[rev-vdW-DF2 on r2SCAN+rVV10 geometries] a-SiC:H (42 at.% H, Si40C44H60), reaction Si-C + NH3 → Si-NH2 + H-C of one molecule with one Si-C bond, for one 1.92 Å bond picked to give a low-energy transition state, where C bonded to 4 Si (at 82°, 110° and 130° to the bond) is displaced from Si bonded to 1 H and 3 C (remark: the same calculation in r2SCAN+rVV10 missed its lab check on reaction energies; the glass is a bond-switching model; the molecule falls apart with no barrier): ΔE_rxn (vs. free molecule + empty glass, negative = favourable) = -0.28 eV
[optB88-vdW//r2SCAN+rVV10] bare Ru(0001), reaction TiCl4 → TiCl3* + Cl* at a full inhibitor layer of (dimethylamino)trimethylsilane (bound by SiMe3(NMe2) → SiC5H14N* + ½ H2; 1.9 per nm²), less one molecule per cell,, 1.57 nm² cell (remark: not checked against measurements): ΔE_rxn (separated reactants → adsorbed products) = -2.80 eV
[r2SCAN+rVV10] clean (0001) facet of Co, reaction MoCp2H2 → MoH(C5H5)2* + H* (MoCp2H2 = bis(cyclopentadienyl)dihydridomolybdenum), slab cell with a surface area of 0.84 nm² (remark: not checked against measurements): reaction energy from the separated reactants to the adsorbed products, with the surface annealed = -2.10 eV
[RPBE//rev-vdW-DF2] loss of one F atom from adsorbed MoOF to the Mo(111) surface, leaving MoO* and F* (remark: this method puts whole depositions too far uphill): reaction energy with each species adsorbed separately = -0.02 eV
[r2SCAN+rVV10//rev-vdW-DF2] loss of one H atom from adsorbed CH2CHCH(CH2)O to the Ir(111) surface, leaving CH2CH(O)CHCH* and H* (remark: not checked against measurements): reaction energy with each species adsorbed separately = -0.06 eV
[rev-vdW-DF2//r2SCAN+rVV10] clean (110) facet of W, reaction Hf(MeCp)2Me2 → C14H19Hf* + H* (by C-H scission; Hf(MeCp)2Me2 = dimethylbis(methylcyclopentadienyl)hafnium) at a full inhibitor layer of aniline (bound by aniline → C6H6N* + ½ H2; 2.0 per nm²), slab cell with a surface area of 1.48 nm² (remark: not checked against measurements): ΔE_rxn (separated reactants → adsorbed products) = -1.11 eV
[HSE06-D3(BJ)//r2SCAN+rVV10] Si0.5Ge0.5(100) 2×1 with a single Cl bonded to each dimer atom, etch step (*Ge)(*Si)SiCl2 + HCl(g) → (*Si)SiCl3 + *GeH (HCl breaking the Si-Ge back bond; once the site has reacted with 1 Cl2), A = 1.22 nm² per surface cell (remark: not checked against measurements; includes the strain of a crowded layer; one random arrangement of the alloy; other bonds change too): energy of the product relative to the separated reactants = 0.47 eV
[rev-vdW-DF2] reaction Ir(EtCp)(cod)* → Ir(cod)* + (EtCp)* on Si-terminated IrSi(011) (axes b < a < c), cod: 1,5-cyclooctadiene (remark: this method puts whole depositions too far uphill): reaction energy with each species adsorbed separately = -2.12 eV
[optB88-vdW//r2SCAN+rVV10] a-SiO2 (4.1 OH/nm²), reaction O-H* + Si(OH)(OtBu)3 → O-Si(OH)(OtBu)2* + tBuOH (Si(OH)(OtBu)3 = tris(tert-butoxy)(hydroxy)silane), slab cell with a surface area of 1.45 nm² (remark: not checked against measurements; one patch of a glass that a learned potential made; the slab has a lower form): ΔE_rxn (separated reactants → adsorbed products) = -1.76 eV, E(separated products) − E(separated reactants) = -1.19 eV, reaction energy for desorption of the gaseous product = 0.58 eV
[rev-vdW-DF2] the reaction HCN* → CH* + N* on Al/Rh-terminated RhAl(110) (remark: not checked against measurements): reaction energy with each species adsorbed separately = 0.77 eV
[rev-vdW-DF2//r2SCAN+rVV10] a-Ta2O5 (4.7 OH/nm²), reaction O-H* + SiMe2(NMe2)2 → O-SiMe2(NMe2)* + HNMe2 (SiMe2(NMe2)2 = bis(dimethylamino)dimethylsilane), slab cell with a surface area of 1.27 nm² (remark: not checked against measurements; one patch of a glass that a learned potential made; the slab has a lower form): ΔE_rxn (separated reactants → adsorbed products) = -1.82 eV, E(separated products) − E(separated reactants) = -1.18 eV, ΔE, separated reactants → separated products, annealed surface = -1.59 eV, reaction energy for desorption of the gaseous product = 0.64 eV
[optB88-vdW//r2SCAN+rVV10] clean TiN(100), reaction [Cl]* + Ru(EtCp)2 → EtCp* + [Cl]Ru(EtCp) (Ru(EtCp)2 = bis(ethylcyclopentadienyl)ruthenium) at a full inhibitor layer of dichlorodimethylsilane (bound by SiMe2Cl2 → SiC2H6Cl* + Cl*; 1.7 per nm²), slab cell with a surface area of 1.78 nm² (remark: not checked against measurements): E(separated products) − E(separated reactants) = 2.90 eV
[HSE06-D3(BJ)//r2SCAN+rVV10 with a CCSD(T) cluster correction] Br-terminated Si(100)-(2×1), one Br per dimer atom, etch step (*Si)SiBr3 → *SiBr + SiBr2(g) (SiBr2 leaving; once the site has reacted with 2 HBr), A = 1.18 nm² per surface cell (remark: not checked against measurements; includes the strain of a crowded layer): energy of reaction to the adsorbed products, desorption energy not included = 0.16 eV
[r2SCAN+rVV10//rev-vdW-DF2] the reaction SiH2Br2* → SiHBr2* + H* on Si-terminated Mo3Si(110) (remark: not checked against measurements): reaction energy with each species adsorbed separately = 0.23 eV
[r2SCAN+rVV10//rev-vdW-DF2] the reaction Al(N(CH3)2)Cl2* → Al(N(CH3)2)Cl* + Cl* on Al/Co-terminated CoAl(110) (remark: this method puts whole depositions too far uphill; the slab's lower magnetic state isn't used): reaction energy with each species adsorbed separately = -0.28 eV
[HSE06-D3(BJ)//r2SCAN+rVV10] chlorine-terminated Si(001)-2×1 surface, in-plane strain −1.5% (positive = tensile), reaction Sn (second layer) + Si (top layer) → Sn (top layer) + Si (second layer) (direct exchange between the top two layers; the two bonded atoms swap places directly, with no adatom or vacancy to help), lateral cell area of 2.29 nm² (remark: not checked against measurements): reaction energy (negative = exothermic) = -0.02 eV